Computed values

[r2SCAN on r2SCAN+rVV10 geometries] adsorbate-free Ru (0001) facet, surface Ru atom (bonded to 9 Ru, and to N of the adsorbate; 0.2 Å above the adsorbate-free surface's top heavy atom; one of 3 alike) beside intact adsorbed ZrCp(NMe2)3, adsorption density 0.99 nm⁻²: ground-state q_Bader(Ru) = -0.01 e, Q_Bader of Ru (final state, incl. core-hole charge) = -0.26 e